Simulation summary

* LiCd2GaS4 in I-42m, tetragonal: MACE-MPA-0+D3(BJ) (machine-learned potential) second-order elastic constant C44 28.48 GPa, Poisson's ratio (Hill) 0.338, v_L (polycrystal) 4.355 km/s, transverse elastic wave velocity in the polycrystal 2.153 km/s, θ_D from elastic constants 255.4 K
* Co5In2Ni in R3m, rhombohedral: PET-OMat-S (machine-learned potential) second-order elastic constant C44 54.01 GPa, Poisson's ratio (Hill) 0.353, v_L (polycrystal) 4.555 km/s, transverse elastic wave velocity in the polycrystal 2.170 km/s, θ_D from elastic constants 303.2 K
* Ti4MoRh3 in P4/mmm, tetragonal: PET-OMat-S (machine-learned potential) second-order elastic constant C44 50.91 GPa, Poisson's ratio (Hill) 0.413
* K2NiCl5 in I4mm: PBEsol second-order elastic constant C44 5.70 GPa, highest spin magnetic moment among all atomic sites 0.648 μ_B, Poisson's ratio (Hill) 0.325, v_L (polycrystal) 3.104 km/s, transverse elastic wave velocity in the polycrystal 1.579 km/s, θ_D from elastic constants 177.1 K
* CaPt2AlSi in P4/nmm, tetragonal: PBEsol second-order elastic constant C44 55.71 GPa, Poisson's ratio (Hill) 0.429, v_L (polycrystal) 4.082 km/s
* KGeBiI6 in P312, trigonal: PET-OMat-S+D3(BJ) (machine-learned potential) second-order elastic constant C44 4.79 GPa, Poisson's ratio (Hill) 0.370, v_L (polycrystal) 2.018 km/s, transverse elastic wave velocity in the polycrystal 0.915 km/s, θ_D from elastic constants 87.73 K
* Ni2PdSn2 in P3m1, trigonal: PET-OMat-S (machine-learned potential) second-order elastic constant C44 41.61 GPa, Poisson's ratio (Hill) 0.338, v_L (polycrystal) 4.568 km/s, transverse elastic wave velocity in the polycrystal 2.262 km/s, θ_D from elastic constants 295.3 K
* MgSc2Ni in P4/mmm, tetragonal: MACE-MPA-0 (machine-learned potential) second-order elastic constant C44 42.07 GPa, Poisson's ratio (Hill) 0.286, v_L (polycrystal) 5.239 km/s, transverse elastic wave velocity in the polycrystal 2.867 km/s, θ_D from elastic constants 351.9 K
* BaRhIrSn2 in I-4m2, tetragonal: PET-OMAD-S (machine-learned potential) second-order elastic constant C44 39.02 GPa, Poisson's ratio (Hill) 0.301, v_L (polycrystal) 3.585 km/s, transverse elastic wave velocity in the polycrystal 1.914 km/s, θ_D from elastic constants 223.0 K
* Nb4Mo3Ni2 in P-3m1, trigonal: PET-OMat-S (machine-learned potential) second-order elastic constant C44 43.09 GPa, Poisson's ratio (Hill) 0.380, v_L (polycrystal) 5.338 km/s, transverse elastic wave velocity in the polycrystal 2.350 km/s, θ_D from elastic constants 313.8 K
* Ti2Co3Zn in P-3m1, trigonal: SevenNet-0 (machine-learned potential) second-order elastic constant C44 39.03 GPa, Poisson's ratio (Hill) 0.391, v_L (polycrystal) 5.745 km/s, transverse elastic wave velocity in the polycrystal 2.428 km/s, θ_D from elastic constants 351.3 K
* KNaBeGeI6 in R3, rhombohedral: PET-MAD-S 1.6+D3(BJ) (machine-learned potential) second-order elastic constant C44 4.77 GPa, Poisson's ratio (Hill) 0.376, v_L (polycrystal) 2.104 km/s, transverse elastic wave velocity in the polycrystal 0.938 km/s, θ_D from elastic constants 92.17 K
* Sc4Sb2AsP in P-3m1: SevenNet-0 (machine-learned potential) second-order elastic constant C44 32.34 GPa, Poisson's ratio (Hill) 0.362, v_L (polycrystal) 4.660 km/s, transverse elastic wave velocity in the polycrystal 2.168 km/s, θ_D from elastic constants 257.7 K
* In2GaPAs2 in I-4m2: PBEsol second-order elastic constant C44 42.76 GPa, Poisson's ratio (Hill) 0.279, H_V (empirical estimate) 4.916 GPa, v_L (polycrystal) 4.506 km/s, transverse elastic wave velocity in the polycrystal 2.494 km/s, θ_D from elastic constants 281.4 K
* Ga2Al5As2Sb5 in R3m, rhombohedral: PET-OMat-S (machine-learned potential) second-order elastic constant C44 26.74 GPa, Poisson's ratio (Hill) 0.255, H_V (empirical estimate) 4.561 GPa, v_L (polycrystal) 4.595 km/s, transverse elastic wave velocity in the polycrystal 2.637 km/s, θ_D from elastic constants 286.5 K
* NiIrCu6 in P4/mmm, tetragonal: PET-OMat-S (machine-learned potential) second-order elastic constant C44 96.64 GPa, Poisson's ratio (Hill) 0.363, v_L (polycrystal) 4.718 km/s, transverse elastic wave velocity in the polycrystal 2.190 km/s, θ_D from elastic constants 320.0 K
* rock-salt GaP in Fm-3m, cubic: r2SCAN second-order elastic constant C44 27.30 GPa, Poisson's ratio (Hill) 0.326, v_L (polycrystal) 5.493 km/s, transverse elastic wave velocity in the polycrystal 2.789 km/s, θ_D from elastic constants 364.0 K [measured: GaP (F-43m): Poisson's ratio 0.31 (single crystal), longitudinal speed of sound 6.3 km/s, transverse speed of sound 3.75 km/s; GaP (zincblende, F-43m): Debye temperature 456 K]
* Co7Ga in I4/mmm: r2SCAN (remark: doubtful) second-order elastic constant C44 145.8 GPa, Poisson's ratio (Hill) 0.303, v_L (polycrystal) 5.893 km/s, transverse elastic wave velocity in the polycrystal 3.131 km/s, θ_D from elastic constants 465.3 K
* Sr2Pt3LiAs4 in P-4m2: PET-OMAD-S (machine-learned potential) second-order elastic constant C44 40.06 GPa, Poisson's ratio (Hill) 0.355, v_L (polycrystal) 3.877 km/s, transverse elastic wave velocity in the polycrystal 1.840 km/s, θ_D from elastic constants 228.6 K
* Ag8Ga in I4/mmm, tetragonal: GFN1-xTB (tight binding) second-order elastic constant C44 26.49 GPa, Poisson's ratio (Hill) 0.418, v_L (polycrystal) 3.613 km/s, transverse elastic wave velocity in the polycrystal 1.352 km/s, θ_D from elastic constants 172.2 K
* Hg2Zn5Te7 in I-4m2, tetragonal: MACE-MPA-0+D3(BJ) (machine-learned potential) second-order elastic constant C44 25.55 GPa, Poisson's ratio (Hill) 0.341, v_L (polycrystal) 3.371 km/s, transverse elastic wave velocity in the polycrystal 1.656 km/s, θ_D from elastic constants 177.4 K
* Na4SnP2 in R-3m: MACE-MPA-0 (machine-learned potential) second-order elastic constant C44 10.68 GPa, Poisson's ratio (Hill) 0.295, v_L (polycrystal) 4.330 km/s, transverse elastic wave velocity in the polycrystal 2.336 km/s, θ_D from elastic constants 256.6 K
* MnAu3 in I4/mmm: MACE-MPA-0 (machine-learned potential) (remark: not the ground state) second-order elastic constant C44 39.83 GPa, Poisson's ratio (Hill) 0.396, v_L (polycrystal) 3.208 km/s, transverse elastic wave velocity in the polycrystal 1.331 km/s, θ_D from elastic constants 173.0 K
* Pd4Ni in I4/mmm, tetragonal: EAM (force field) second-order elastic constant C44 73.38 GPa, Poisson's ratio (Hill) 0.373, v_L (polycrystal) 4.633 km/s, transverse elastic wave velocity in the polycrystal 2.082 km/s, θ_D from elastic constants 289.3 K
* Re2IrNi3Ga2 in P-4m2, tetragonal: SevenNet-l3i5 (machine-learned potential) (remark: doubtful: it relaxed to a cell whose proportions differ from the given one's by over 8%) second-order elastic constant C44 63.97 GPa, Poisson's ratio (Hill) 0.415
* Fe3ZnGe2 in P6/mmm: PET-OMat-S (machine-learned potential) second-order elastic constant C44 53.12 GPa, Poisson's ratio (Hill) 0.256, v_L (polycrystal) 5.508 km/s, transverse elastic wave velocity in the polycrystal 3.156 km/s, θ_D from elastic constants 427.3 K
* Ti2V2Si4As3P in I4mm: PET-OMat-S (machine-learned potential) second-order elastic constant C44 86.97 GPa, Poisson's ratio (Hill) 0.221, v_L (polycrystal) 7.151 km/s, transverse elastic wave velocity in the polycrystal 4.281 km/s, θ_D from elastic constants 572.6 K
* MnPd9Au2 in P4/mmm, tetragonal: PET-OMat-S (machine-learned potential) second-order elastic constant C44 68.19 GPa, Poisson's ratio (Hill) 0.369, v_L (polycrystal) 4.083 km/s, transverse elastic wave velocity in the polycrystal 1.859 km/s, θ_D from elastic constants 249.5 K
* SrAuS2 in R-3m, rhombohedral: MACE-MPA-0 (machine-learned potential) (remark: doubtful: the cell's symmetry or starting geometry may have kept it from a lower structure) second-order elastic constant C44 3.08 GPa
* RePd5Ge in P4/mmm, tetragonal: PET-OMat-S (machine-learned potential) second-order elastic constant C44 72.71 GPa, Poisson's ratio (Hill) 0.352, v_L (polycrystal) 4.582 km/s, transverse elastic wave velocity in the polycrystal 2.192 km/s, θ_D from elastic constants 292.6 K
* In4SbSe3 in I4/mmm: PET-OMAD-S (machine-learned potential) second-order elastic constant C44 18.02 GPa, Poisson's ratio (Hill) 0.311, v_L (polycrystal) 3.628 km/s, transverse elastic wave velocity in the polycrystal 1.900 km/s, θ_D from elastic constants 216.3 K
* CaGaAsO in P63mc, hexagonal: SevenNet-l3i5 (machine-learned potential) second-order elastic constant C44 22.65 GPa, Poisson's ratio (Hill) 0.295, v_L (polycrystal) 4.543 km/s, transverse elastic wave velocity in the polycrystal 2.448 km/s, θ_D from elastic constants 303.9 K